Calculated properties

compound  symmetry  system  method  electron effective mass [electron masses]
tetragonal BeMnS2  I-42d  pressure: 1.5 GPa  r2SCAN  1.66